Simulation summary

Task: estimate the PW91 result for PbZn2SeTe2 (Imm2, #44).
Answer: calculated minimum direct energy gap 1.138 eV

Q: What does PBE+U give for Ni2Mn2O7 (Fd-3m)?
A: The magnetization M is 0.73 μB per atom.

Task: estimate the GLLB-SC result for InGaO3 (R-3) (at 4 GPa).
Answer: calculated minimum direct energy gap 4.041 eV
In experiments on InGaO3 (β-Ga2O3 type, C2/m) at ambient pressure, the band gap is 3.3 eV (approximate).

Q: What does EAM (force field) give for Fe3CoPdAu (Amm2)?
A: The modulus of rigidity (Hill average) is 47.10 GPa and the E_VRH is 128.4 GPa.

Q: What does CHGNet 0.3.0 (machine-learned potential) give for BeAl (P-6m2, #187) (at 8 GPa)?
A: The atomic volume is 11.7 Å^3/atom.

Task: estimate the PBEsol result for ZrCo2 (Fd-3m).
Answer: electronic DOS in a window of about ±0.2 eV centered on the Fermi energy 1.234 states/eV per atom, modulus of rigidity (Hill average) 100.3 GPa, E_VRH 259.2 GPa, elastic constant C11 315.8 GPa, elastic constant C12 154.5 GPa and elastic constant C44 116.0 GPa
Experiment gives ZrCo2 (Fd-3m) a C11 of 233 GPa.

Q: What does r2SCAN+D3(BJ) give for Zn3Bi2S2Cl8 (C2/m, #12)?
A: The atomic volume is 23.6 Å^3/atom.

Task: estimate the PBE result for CaMg2AsBi (P3m1, #156).
Answer: atomic volume 27.1 Å^3/atom

Task: estimate the Stillinger-Weber (force field) result for HgZn2SeTe2 (P3m1).
Answer: lowest optical phonon frequency at Γ (imaginary shown as negative) 42.06 cm⁻¹

Q: What does PBE give for LuYAl2O6 (P-3m1)?
A: The calculated density is 5.873 g/cm³, the avg. NN distance rNN is 1.941 angstrom, the a-axis lattice constant is 3.430 angstrom, the lattice parameter c is 11.48 angstrom and the avg. NN distance at the Lu site (6 neighbors) is 2.222 angstrom.

Task: estimate the PW91 result for Ga3PAs2 (Imm2, #44).
Answer: calculated band gap 1.12 eV

Task: estimate the rev-vdW-DF2 result for PdHf2 (Fm-3m) (on the lattice of PdAl2) (remark: without LO-TO splitting).
Answer: highest optical phonon frequency at Γ 231 cm⁻¹

Task: estimate the rev-vdW-DF2 result for h-BN (P63/mmc) (at 2 GPa).
Answer: me* 0.46 m_0

Task: estimate the PBE result for Pt4CuAl10 (I4/mmm, #139) (+2.4% uniaxial strain along [110], other dimensions held).
Answer: avg. NN distance rNN 2.577 angstrom, shortest Pt–X distance (X in the first shell) 2.582 angstrom and longest Pt–neighbour distance in the first coordination sphere 2.595 angstrom

Q: What does PBE+D3(BJ) give for NbWSe4 (P-3m1, #164)?
A: The electronic DOS in a window of about ±0.4 eV centered on the Fermi energy is 0.385 states/eV per atom.

Task: estimate the LDA result for In3GaSbP3 (R3m, #160) (-1% biaxial strain in the (0001) plane).
Answer: lattice strain Δd/d0 of the (0001) planes 0.661 %